bixbyite indium oxide, Mg_In-V_O, +2 charge state, spin-1/2, at the In site with 6 O neighbors at an average distance of 2.19 Å, near-C1 symmetry by DD-PBE0 on HSE06 geometries => total indium spin population -0.02 electrons, total magnesium spin population -0.01 electrons, total oxygen spin population 1.03 electrons
InP (indium phosphide), V_P, charge state 0, S = 1/2, approximately D2d symmetry by PBEsol on HSE06 geometries (remark: this charge is never the stable one; a mean over unlike nuclei or directions) => total indium spin population 0.56 electrons, total phosphorus spin population 0.44 electrons